When ScZrNi (Fmmm) is calculated with DFT-PBE, the ΔHf is -0.3 eV per atom. We ran DFT-r2SCAN on InPt4Sc2Lu (R-3m, No. 166) and found that its G is 28 GPa and its Young's modulus E is 79 GPa. When SnNbZr (P63/mmc, No. 194) is calculated with DFT-r2SCAN, the ΔHf is -0.3 eV per atom. We ran r2SCAN+rVV10 on La4PI5 (Pmmn, No. 59) and found that its volumetric mass density is 5.49 g/cc, its decomposition energy (negative if stable) is -10 meV atom⁻¹, its cohesion energy is 4.48 eV per atom and its DOS at EF is 0.27 per eV per atom. When NiLa2H6 (P21/m, No. 11) is calculated with DFT-r2SCAN, the calculated VBM–CBM gap is 0.8 eV. When Gd2NiMnO6 (P21/c) is calculated with DFT-PBE, the ΔHf is -2.4 eV per atom. We ran r2SCAN+rVV10 on Zn2LiCsBr6 (I4/mcm, No. 140) and found that its ΔHf is -1.4 eV per atom. We ran DFT-r2SCAN on HfMnPt2 (I4/mmm) and found that its atomic volume is 16 A^3/atom. We ran r2SCAN+U on MnNiAc2O6 (I4/m, No. 87) and found that its ΔHf is -2.8 eV per atom. When FeBa4O5 (P1, No. 1) is calculated with r2SCAN+U, the calculated VBM–CBM gap is 2.6 eV. When HfAc3As5 (P63/mcm, No. 193) is calculated with DFT-PBEsol, the ΔHf is -1.2 eV per atom. When CuCo3 (P63/mmc, No. 194) is calculated with DFT-r2SCAN, the maximum local magnetic moment is 1.97 μ_B, the net magnetization is 1.50 T, the magnitude of the spin polarization at the Fermi level is 63 % and the energy of the lowest non-ferromagnetic order relative to the ferromagnetic state is 120 meV per magnetic atom. When CoBa3O4 (P21/m, No. 11) is calculated with r2SCAN+U, the ΔHf is -2.4 eV per atom. When NiSr2PoO6 (P21/c, No. 14) (transition: Néel) is calculated with r2SCAN+U fit to orders, the Weiss constant from a fit to ordered spin states is -198 K, the magnon bandwidth from energy mapping is 44 meV and the magnon speed from a fit to the energies of magnetic configurations is 26.9 km/s. When Mn3Co2O8 (P63mc, No. 186) is calculated with r2SCAN+U, the magnetization M is 0.2 μB per atom. When CrSi2O5 (Imma) is calculated with r2SCAN+U, the maximum local magnetic moment is 2.94 μ_B, the net magnetization is 0.00 T and the energy of the lowest non-ferromagnetic order relative to the ferromagnetic state is -146 meV per magnetic atom. We ran r2SCAN+U on TcCr2Na2O6 (Cm, No. 8) and found that its volumetric mass density is 4.51 g/cc and its decomposition energy (negative if stable) is 16 meV atom⁻¹. When TaNi2Lu3O9 (P212121, No. 19) is calculated with r2SCAN+U, the ΔHf is -3.1 eV per atom. When ScPtGa (Pnma) is calculated with DFT-r2SCAN, the atomic volume is 17 A^3/atom. We ran DFT-HSE06 on spinel In2MgSe4 and found that its calculated VBM–CBM gap is 1.8 eV. We ran DFT-r2SCAN on Sc2RuAu (Fm-3m) and found that its atomic volume is 18 A^3/atom. We ran r2SCAN+U on VTiBa2O6 (I4mm, No. 107) and found that its maximum local magnetic moment is 0.73 μ_B, its net magnetization is 0.00 T and its energy of the lowest non-ferromagnetic order relative to the ferromagnetic state is -16 meV per magnetic atom. When InCu2Ti2 (I4/mmm, No. 139) is calculated with DFT-r2SCAN, the G is 63.5 GPa and the Young's modulus E is 162 GPa. We ran DFT-r2SCAN on ZrSCl (Pmmn, No. 59) and found that its atomic volume is 23 A^3/atom.